PET-OMAD-S (machine-learned potential) run on hafnium ruthenium germanide HfRu2Ge (P4/mmm, tetragonal) (remark: without LO-TO splitting) finished: highest zone-center phonon = 239 cm⁻¹
PET-MAD-S 1.6 (machine-learned potential) run on CdSe (Fm-3m), -2.4% biaxial strain in the (110) plane (remark: without LO-TO splitting) finished: highest zone-center phonon = 135 cm⁻¹; vs observed: unstrained CdSe (phase not stated): zone-centre TO phonon 20.9 meV (mode labelled Gamma15)
PBEsol run on iron palladium boride Fe3PdB2 (Fmm2, orthorhombic) (remark: without LO-TO splitting) finished: highest zone-center phonon = 520 cm⁻¹
r2SCAN run on Sr2MnSnO6 (I4/m), -1.2% biaxial strain in the (001) plane (remark: without LO-TO splitting) finished: highest zone-center phonon = 798 cm⁻¹